DFT results

Crystal & System & Functional & Remark & Threshold defect concentration (lowering the lattice thermal conductivity at 300 K by 10%) [cm⁻³] & Threshold defect concentration (lowering the lattice thermal conductivity at 300 K by 50%) [cm⁻³] \\
\hline
4H-silicon carbide & Ru on the Si site, 4H, Si(h) site, neutral defect, directionally averaged & HSE06 (partly with r2SCAN force constants) + T-matrix and Boltzmann transport & the same calculation in r2SCAN missed its lab check; from a small supercell, whose images affect the defect strongly & 1.3e+18 & 4.8e+19 \\